Sc$_3$AlN$_4$ (#166) by DFT-r2SCAN -> bulk modulus 224 GPa